First-principles data

DFT-r2SCAN run on Sc2OTe2 (C2/m) finished: heat of formation = -2.18 eV/atom
DFT-r2SCAN run on NiTi2Zr (Cmcm) finished: heat of formation = -0.22 eV/atom
DFT-r2SCAN run on TiZr4N5 (I4/m) finished: heat of formation = -1.90 eV/atom
DFT-HSE06 run on Ti2Cr2LaCa3O12 (P1) finished: heat of formation = -3.00 eV/atom
DFT-r2SCAN run on Y2O2Te (yttrium oxytelluride) (P-3m1) finished: heat of formation = -3.17 eV/atom
DFT-r2SCAN run on NiSc2S (Cmcm) finished: heat of formation = -1.28 eV/atom
DFT-r2SCAN run on InMoHf2 (Fm-3m) finished: heat of formation = -0.15 eV/atom
DFT-r2SCAN run on VMgNaO4 (Cmcm) finished: heat of formation = -2.66 eV/atom
r2SCAN+U run on FeZrF6 (P-1) finished: heat of formation = -3.47 eV/atom
DFT-r2SCAN run on LSO (lutetium orthosilicate) finished: heat of formation = -3.62 eV/atom
DFT-r2SCAN run on GaNiDy3Se7 (P6_3) finished: heat of formation = -1.56 eV/atom
DFT-r2SCAN run on BeFeB (Pnma) finished: heat of formation = -0.25 eV/atom